{"formula": "Mn2Fe3Al3", "sg": "Immm", "case": "(010) surface, 9.9 Å film", "xc": "MACE-MPA-0 (machine-learned potential)", "surface energy σ [J m⁻²]": 1.91}
{"formula": "Y₄AsSe₃", "sg": "I4/mmm, no. 139", "case": "substitutional N impurity at the Se site (site 1 of 2), substitution level 1/12", "xc": "r2SCAN", "ΔE_sub [eV]": 1.19}
{"formula": "VHfSi₂O₇", "sg": "C2, no. 5", "case": "substitutional F impurity at the O site (site 1 of 4), substitution level 1/21", "xc": "r²SCAN+D3(BJ)-ATM", "ΔE_sub [eV]": 3.20}
{"formula": "UAsS(100) surface", "sg": "P4/nmm, no. 129", "case": "9.5 Å thick layer", "xc": "PBEsol+SOC", "remark": "doubtful: the cells may be in different spin or electronic states, so their differences needn't come from the stated change", "net spin moment [μ_B/atom]": 0.60}